compound, system, method, remark, quadrupole coupling C_Q of ¹¹⁵In [MHz], field-gradient asymmetry η
amorphous In-Ga-Zn oxide (In:Ga:Zn = 1:2:1), "In atom (neighbours O at 2.07, 2.08, 2.28 and 2.40 Å; H at 1.81 Å; nearest metal Ga at 3.05 Å; 1.81 Å from the defect) at an O vacancy holding one H (charge +1; as H on metal; the missing O was bonded to 3 In and 1 Ga; nearest metals In at 1.9 Å, In at 2.5 Å, In at 2.6 Å, Ga at 2.7 Å and Zn at 3.0 Å)", r2SCAN, "such values missed their lab check, which had only other elements; a learned potential made the glass; includes a lasting rearrangement of the glass", 248, 0.19